Computed values

DFT-PBEsol gives the band of the skeletal bend at C bonded to two C, Co and N (mixed with the Co-C stretch of C bonded to two C, Co and N; the highest in wavenumber of 3 such; one mode per cell) at the reacting site after the step aniline → NHPh* + H* (aniline dissociates at a bond to H) on clean Co(0001) surface (slab model with a cell area of 0.8 nm²) (remark: such values missed their lab check in r2SCAN+rVV10; the product may have lower forms) a harmonic vibrational wavenumber ν̃ of 655 1/cm.

DFT-PBEsol predicts that the band of the symmetric N-H stretch of weakly hydrogen-bonded NH2 bonded to Si (3 modes per cell) at the reacting site before the step N-H* + SiPh(OMe)3 → N-SiPh(OMe)2* + MeOH on (0001) surface of β-Si₃N₄ bearing 6.0 NH₂ and 6.0 NH per square nanometer (slab model with a cell area of 1.5 nm²) (remark: such values missed their lab check in r2SCAN+rVV10) has a harmonic band position averaged over modes with intensities as weights of 3366 1/cm.